The reaction O-Si(nPr)(OMe)2* + H → O-Si(nPr)(OMe)* + MeOH (ligand's removal by a hydrogen atom; following O-H* + Si(nPr)(OMe)3 → O-Si(nPr)(OMe)2* + MeOH; the grafted Si is bonded to one O of the surface) on α-cristobalite SiO2(101) with single silanols (one OH per surface Si) at 4.9 per nm² (in-plane supercell area 1.63 nm²) was studied in RPBE//r²SCAN+rVV10 (remark: not checked against measurements), where its adsorption energy before reaction (negative if bound) equals 0.05 eV, its reaction energy from separated reactants to separated products equals 0.09 eV, its energy change from separated reactants to products still adsorbed on the surface equals 0.08 eV and its desorption energy of the gaseous product equals 0.01 eV.

Within RPBE//r²SCAN+rVV10, the reaction GeH4(g) + H* → GeH3* + H2(g) (exchange with a surface group; the two bonds swap partners) at a surface Si atom on H-passivated Si(001)-(2×1) with −3.0% biaxial in-plane strain (in-plane supercell area 2.22 nm²) (remark: not checked against measurements) is found to have an adsorption energy before reaction (negative if bound) of 0.17 eV, a reaction energy from separated reactants to separated products of -0.05 eV, an energy change from separated reactants to products still adsorbed on the surface of -0.02 eV and a desorption energy of the gaseous product of -0.03 eV.